DFT results

DFT (r2SCAN) run on low-density amorphous InGaZnO4 (5.53 g/cm³), 24 Zn atoms, quenched sample no. 8, free of defects (remark: not checked against measurements; a learned potential made the glass) finished: mean initial-state 1s binding energy of the 20 Zn atoms bound to 4 O minus that of all Zn atoms = -0.02 eV, mean initial-state 1s binding energy of the 3 Zn atoms bound to 5 O minus that of all Zn atoms = 0.04 eV